formula, space group, system, method, result
AuTaF₆, P4₂/mcm, -, HISS+SOC, computed band gap 4.06 eV
Cs2Bi2O5, P1, -, HSEsol, computed band gap 2.54 eV
α-zinc pyrovanadate, -, "(001) biaxial strain, ε = +1%", LDA+U, computed band gap 2.87 eV
ZrTeS4, P2/m, +1.8% shear strain between [100] and [010], PET-OMat-S+D3(BJ) (machine-learned potential), energy relative to the unstrained cell 0.216 meV/atom; shear stress 0.172 GPa